Crystal & Symmetry & System & Method & Remark & Result \\
\hline
adsorbate-free β-Si$_3$N$_4$(0001) & - & F atom (in CF2; bonded to C; one of 2 alike) of reacted CF4 (split into CF2 (on N) and 2 × F (on Si)), coverage 0.67 per nm² & r²SCAN+rVV10 & the surface is metastable, as it has a lower form; other products may be lower & d(F–C) 1.31 Å; z coordinate relative to the highest non-hydrogen atom of the slab without adsorbate 3.1 Å \\
reaction MoO2(acac)2(g) + 3/4 Al(CH3)3(g) → Mo(s) + 3/4 Al(acac)(CH3)2(g) + 1/2 CH2CCHCCH(g) + 9/2 HCHO(g) & - & acac: acetylacetonate & r²SCAN+rVV10//rev-vdW-DF2 & this method missed its lab check, putting depositions too far uphill & electronic energy of reaction 7.53 eV; ΔG at 200 °C with each gas at 1 bar 4.05 eV; ΔG at 300 °C with each gas at 1 bar 3.41 eV; ΔG at 400 °C with each gas at 1 bar 2.78 eV \\
amorphous In2O3 & - & In atom (bonded to 6 O at 2.05 to 2.25 Å), defect-free, quenched sample 7 & HSE06 on r²SCAN geometries & such values missed their lab check, which had only other elements; a learned potential made the glass & ¹¹⁵In quadrupolar coupling constant C_Q 153 MHz \\
bare ZrO$_2$(001) (monoclinic, rearranged, 5.6 O replaced per nm², 2 Br added per O removed) & - & removal of one surface atom as ZrBr4(g), 1.07 nm² cell & HSE06//r²SCAN+rVV10 & not checked against measurements; a rebuilt layer, which a real surface needn't reach; an upper bound & energy of removal at the most favourable site found, using surface ligands where any are needed 1.02 eV \\
one Pb atom on free-standing monolayer 1H-WS2 with two neighbouring S vacancies in the upper face & - & - & rev-vdW-DF2 on r²SCAN+rVV10 geometries & the same calculation in r2SCAN+rVV10 missed its lab check & E$_{ads}$ at the most favorable site, referenced to the isolated atom, positive for binding 2.93 eV; ΔE$_{TS}$ for atom permeation, referenced to the gas-phase atom 3.93 eV; energy relative to an adatom on the pristine sheet at its deepest site -1.93 eV; transition-state energy for passing through the sheet, relative to an adatom on the pristine sheet 4.92 eV \\
OH-terminated α-Al$_2$O$_3$(1-102) with terminal and bridging OH densities of 4.1 and 4.1 nm⁻², respectively & - & surface O atom (bonded to 3 Al, and to Hf of the adsorbate; 1.3 Å below the adsorbate-free surface's top heavy atom) beside intact adsorbed HfCl4, coverage 0.82 per nm² & PBEsol ΔSCF on r²SCAN+rVV10 geometries & its lab check passed, but had no case like this; a bond of the surface opens & O 1s core ionization energy (relative to the vacuum level of the surface with no adsorbate, calibrated using one experimental peak) 535.33 eV; oxygen 1s core-electron binding energy shift (ΔCEBE) from the same level in the substrate -0.54 eV \\
H_i near the a-Al$_2$O$_3$/1L-MoS$_2$ interface & - & 0.4 Å into the monolayer MoS2 from interface 2, bonded to 1 O at charge +1, bonded to 1 Al at charge -1 & HISS & one site in one model; a metastable level in HSE06; not converged with the cell's size; its depth differs with its charge; the same calculation in HSE06 missed its lab check & CTL (0/-1) referenced to the VBM of single-layer MoS$_2$ 0.71 eV \\
a-SiOₓ (x = 1.5, Si$_{44}$O$_{66}$ model) & - & one He atom, at one cell's bottleneck, in a ring of 7 Si and 6 O atoms, centred 2.16 Å from the nearest atom of the undisturbed glass, closest contact He to O 2.34 Å & PBE0-D3(BJ) on r²SCAN+rVV10 geometries & not checked against measurements; the glass is a bond-switching model & E$_a$ for permeation (highest transition state on the easiest route through the glass vs. the free gas) 0.33 eV; migration energy E$_m$ (deepest site to the peak of the lowest-barrier path across the glass) 0.38 eV \\
diamond cubic Si & Fd-3m & Zn on Si's site next to interstitial Cu, net spin 2 μB at charge +1 and 1 μB at charge 0 & r2SCAN meta-GGA & the spin is unsure; one charge would lose its carrier to a band; depends on the cell's size; such values missed their lab check & Franck–Condon energy E$_{FC}$ in final charge state +1, from the ground-state geometry of initial charge state 0 0.02 eV; S$_{HR}$ in charge state +1, from the geometry of charge state 0 1.4; accepting-mode phonon energy ħΩ for charge state +1, along the +1/0 configuration coordinate 16 meV; Franck–Condon energy E$_{FC}$ in final charge state 0, from the ground-state geometry of initial charge state +1 0.02 eV; S$_{HR}$ in charge state 0, from the geometry of charge state +1 1.2; accepting-mode phonon energy ħΩ for charge state 0, along the +1/0 configuration coordinate 18 meV \\
In-Ga-O in the amorphous phase (In:Ga at. ratio 1:1) & - & O atom (bonded to 3 Ga; 3.15 Å from the defect) at an O vacancy with one H 2.1 Å away (charge -1; as H on metal; the missing O was bonded to 2 In and 1 Ga; the metals nearest to the vacant site are Ga at 1.6 Å, In at 2.0 Å, In at 2.2 Å, In at 3.7 Å and Ga at 3.7 Å) & r2SCAN meta-GGA & such values missed their lab check; a learned potential made the glass; it may ionize in a larger cell; metals trap two of the electrons, and in HSE06 such forms are almost never as stable as charge +1 & ¹⁷O quadrupole coupling C_Q (eQV_zz/h) 5.76 MHz; asymmetry η$_Q$ of the quadrupole coupling tensor 0.10 \\
c-BN & - & complex of C on the N site and O on the N site, charge +1, C1 but nearly Cs symmetry & r2SCAN meta-GGA & - & mean C–B distance over 3 neighbors of the defect C atom in a 96-site cell with one k-point 1.588 Å; mean O–B distance over 3 neighbors of the defect O atom in a 96-site cell with one k-point 1.628 Å; net μ$_{spin}$ 1 Bohr magnetons \\
H-terminated Ge(111) (one H per surface Ge atom) & - & etch step (*Ge)SiH2(OH) + HF(g) → *GeH + SiH2F(OH)(g) (HF breaking the last Si-Ge back bond), 1.25 nm² cell & HSE06-D3(BJ)//r²SCAN+rVV10 & r2SCAN+rVV10 missed its lab check on barriers & E(TS) − E(adsorbed reactants) 1.65 eV; TS energy relative to isolated reactants 1.25 eV; reverse barrier height measured from the adsorbed product state 2.38 eV \\